According to ωB97M-V//ωB97X-D3(BJ), the gas-phase reaction Mo(CO)5 + Si(NH2)(OSiH3)3 → MoH(NHSi(OSiH3)3)(CO)5 (second reactant: a molecular model of an amino group on oxide; surface modeled: silicon oxynitride) (remark: not checked against measurements; the pair has a much lower bound form, so the molecule may stay on the site instead; the product's new H bridges the metal and a ligand's carbon) has a 298 K reaction enthalpy of 33.6 kJ mol⁻¹, a ΔG of reaction at 100 °C and 1 bar of 109.1 kJ mol⁻¹, a ΔG of reaction at 200 °C and 1 bar of 130.1 kJ mol⁻¹, a ΔG of reaction at 300 °C and 1 bar of 151.0 kJ mol⁻¹ and a ΔG of reaction at 400 °C and 1 bar of 171.7 kJ mol⁻¹.
At the transition-state theory on ωB97M-V//r2SCAN+rVV10 level, the reaction [C5H9O2]* + Mo(CO)6 → [C5H9O2]Mo(CO)5* + CO at a full inhibitor layer of pivalic acid (bound by tBuCOOH + NH2* → C5H9O2* + NH3; 3.4 per nm²) on amorphous Si3N4 with 4.3 NH2 and 4.3 NH per nm² (1.16 nm² cell, gas at 10 Pa) (remark: not checked against measurements; from a constrained structure, not a true saddle; its edge-sharing tetrahedra may be unusually reactive; one patch of a glass that a learned potential made; the slab has a lower form; with estimated vibrations) shows an Arrhenius Ea of the reaction from the adsorbed state at 250 °C of 1.54 eV, a log10[k(250 °C)/s⁻¹] for the adsorbed precursor state reacting of -2.6, a lg(k_rev/s⁻¹), T = 250 °C of 12.4 and a base-10 logarithm of the reactive sticking coefficient, 250 °C of -16.1.
At the ωB97M-V/SMD//B3LYP-D4 level, the aqueous cleavage of the Si-N bond of Si(CH3)2(NH2)-NHSiH3 (a cluster model of SiCN) by water (helped by H3PO4) (3 further explicit waters, etchant at 1 mol/L, associative path) (remark: this method missed its lab check; ωB97M-V's Si-N barriers are far below those from measured etch rates) shows a free energy of activation ΔG_act (25 °C, max. rise from reactants or any prior minimum) of 43.9 kJ mol⁻¹, a log10 k (Eyring, per bond, k in s⁻¹, 25 °C, 1 M etchant) of 5.1 and a per-bond log_10(k_TST/L mol⁻¹ s⁻¹) at 25 °C in the dilute limit of 8.1.
At the DFT-HSE06 level, oxygen vacancy near the a-HfO2/a-In3GaZn2O8 interface (at a depth of 2.8 Å in amorphous In3GaZn2O8 from interface 2, with 3 In and 1 Zn nearest neighbors) (remark: one site in one model; the glass itself may hold the carrier; a lower structure may be missing; this method missed its lab check) shows a trap energy ET − EV for the +2/0 transition, with respect to the a-In3GaZn2O8 valence band of 2.21 eV, an energy from the +2/0 transition level up to the amorphous In3GaZn2O8 CBM of 0.05 eV, a trap energy ET − EV for the +2/0 transition, with respect to the a-HfO2 valence band of 2.28 eV and an energy from the +2/0 transition level up to the amorphous HfO2 CBM of 3.27 eV.
According to r2SCAN+rVV10, one Nb atom on a perfect InSe monolayer without a substrate (remark: not checked against measurements; the highest hop lies on one face, not in the crossing; a lower state that displaces an atom of the sheet isn't counted) has a through-sheet diffusion barrier from the deepest site of 1.09 eV.
At the binary-encounter-Bethe (BEB) theory on Hartree-Fock orbitals with an ωB97M-V threshold level, gaseous MoCl2(NCMe) (name: (acetonitrile)dichloromolybdenum) (remark: not checked against measurements; Hartree-Fock's electronic state may differ from DFT's) shows a total ionization cross section at an incident electron energy of 70 eV of 16.0 Å², a total ionization cross section at an incident electron energy of 100 eV of 15.7 Å², a total ionization cross section at an incident electron energy of 200 eV of 12.5 Å², a total ionization cross section at an incident electron energy of 500 eV of 7.40 Å² and a total ionization cross section at an incident electron energy of 1000 eV of 4.50 Å².
At the transition-state theory on optB88-vdW//r2SCAN+rVV10 level, SiH3Cl adsorbed on Ge(100)-(2×1), with one H on each dimer atom (1.28 nm² cell) (remark: not checked against measurements) shows a decadic logarithm of the molecular desorption rate constant in s⁻¹ at 150 °C of 12.5 and a decadic logarithm of the molecular desorption rate constant in s⁻¹ at 250 °C of 13.0.
According to r2SCAN ΔSCF on HSE06 geometries, the mean line of the regular Si atoms inside the amorphous SiO2 on the channel's upper face in a stack of HfO2/SiO2 dielectric stack on the (001) surface of Si0.5Ge0.5 constrained in plane to the Si lattice constant (remark: one small model of the interface; the alloy is an ordered stand-in; includes this model's interface dipole) has a binding energy Eb of silicon 2p electrons from the top of the Si0.5Ge0.5 valence band, anchored to one experimental line of 103.59 eV.
At the HSE06-D3//r2SCAN+rVV10 level, W(NtBu)2(NMe2)2 adsorbed on amorphous InGaZnO4 with 6.9 OH per nm² (coverage 0.43 per nm², intact) (remark: not checked against measurements; partly dissociated, with a bond stretched by over 18%; one small patch, and a learned potential made the glass; the surface is metastable, as it has a lower form; a bond of the surface opens) shows an electronic adsorption energy ΔE_ads, exothermic negative of -2.12 eV.
According to harmonic transition-state theory on r2SCAN+rVV10//rev-vdW-DF2, scission of SiH3CH2CHCH2* into SiH2CH2CHCH2* and H* on the (011) face of IrSi terminated by Si (axes b < a < c) (remark: the same calculation in rev-vdW-DF2 missed its lab check on barriers; a pose with a barely broken bond is lower; it probably has a faster way to split) has a log10(kf/s⁻¹) at 200 °C of 9.5, a log10(kf/s⁻¹) at 300 °C of 9.9 and a log10(kf/s⁻¹) at 400 °C of 10.1.
At the PBEsol + Boltzmann transport with a constant mean free path level, MgNi3B2 (P6_422) (DFT-r2SCAN optimised crystal structure) (remark: the same calculation in r2SCAN missed its lab check; so anisotropic that a polycrystal's value can lie far from the mean) shows an apparent carrier concentration from the magnitude of the mean Hall coefficient at 295 K of 0.472 ×10²² cm⁻³ and a Hall mobility per nm of mean free path at 295 K of 3.36 cm²/(V s).
According to r2SCAN ΔSCF on r2SCAN+rVV10 geometries, a C atom (in CO; bonded to O, and to 2 Mo of the surface) of reacted Mo(CO)6 (split into C5MoO5 (on Mo and O) and CO (on Mo)) on Mo(110) surface with a 1/2 ML (2×1) oxygen overlayer in threefold sites (surface coverage 0.89 nm⁻²) (remark: not checked against measurements; other products may be lower) has a C 1s core-level shift (work function of the adsorbate-free surface added) with respect to C bound to O and Mo in gaseous molybdenum hexacarbonyl of -3.10 eV, an initial-state part of the C 1s shift (relative to C bonded to O and Mo in gaseous hexacarbonylmolybdenum, after adding the adsorbate-free surface's work function) of -0.02 eV and a final-state (screening) part of the C 1s shift (relative to C bonded to O and Mo in gaseous hexacarbonylmolybdenum, after adding the adsorbate-free surface's work function) of -3.08 eV.